Simulation summary

Task: estimate the r²SCAN result for monoclinic Cu₂Sc₂SiGeSe₈ in C2.
Answer: average nearest-neighbor distance at the 4-coordinate Sc site 2.594 Å

Task: estimate the r²SCAN result for monoclinic Ba₂Sc₂O₅ in P2₁/c.
Answer: average nearest-neighbor distance at the 4-coordinate Sc site 1.982 Å